Simulation summary

1. ordered Zn0.375Cd0.125Hg0.5Te [Cm, no. 8]: PET-OMAD-S (machine-learned potential) highest zone-centre vibration of the computed cell 179.4 cm⁻¹, energy of mixing from CdHgTe2 and ZnHgTe2 in the P3m1 structure 1.281 meV/atom
2. Pt2AuCuPd4 [I4/mmm]: EAM (force field) volume 14.6 Å³/atom